Calculated properties

hcp Ru(0001) / about 10 Å of melt-quenched W₂C / hcp Ru(0001) junction, small samples, N = 3, lowest-energy one taken, film stack named from the bottom layer upward, close-packed directions parallel
functional: r2SCAN meta-GGA
remark: a learned potential made the glass; the film has reacted with the leads
mean Bader charge of the interlayer's W atoms: 0.76 e
mean Bader charge of the interlayer's C atoms: -1.42 e